First-principles data

Calculations on an O atom (bonded to 2 Ga and 1 Zn; 2.79 Å from the defect) at an O vacancy holding one H (charge -1; as H on metal; the missing O was bonded to 1 In, 2 Ga and 1 Zn; nearest metals Ga at 1.8 Å, In at 2.5 Å, Ga at 2.5 Å, Zn at 2.7 Å and Zn at 2.9 Å) in low-density amorphous InGaZnO<sub>4</sub> (5.53 g/cm³) with HSE06 on r2SCAN geometries (remark: such values missed their lab check; a learned potential made the glass; it may ionize in a larger cell; metals trap two of the electrons, and in HSE06 such forms are almost never as stable as charge +1; includes a lasting rearrangement of the glass) yield a C_Q(¹⁷O) of 6.07 MHz.